With HSE06, we obtain for F_i in amorphous InGaZnO4 with a low mass density of 4.75 g/cm³ (site occupied as fluoride at defect charge -1, F shared by two Zn cations 2.00 and 2.07 Å away, electron chemical potential at the CBM, ½F2 reference state) (remark: a learned potential made the glass; not checked against measurements; one site in one model) an E^f (q = -1) of -3.32 eV.